Calculated properties

Calculations on TlIn3O3(OH)5F in Pmn21 with HSE06+D3 yield a formation energy of -1.4 eV per atom.
Calculations on CsRh4Al2Si2 in P4/mmm with DFT-r2SCAN yield a formation energy of -0.7 eV per atom.
With r²SCAN+rVV10, we obtain for KBaHgS₂F in Pmmn a formation energy of -1.9 eV per atom.
Calculations on (COS)(CO₂)₇ in P1 with r²SCAN+rVV10 yield a formation energy of -1.3 eV per atom.